First-principles data

hcp V (P63/mmc) was studied in DFT (PBE), where its lowest optical phonon at the zone centre (negative if imaginary) equals -131.7 cm⁻¹.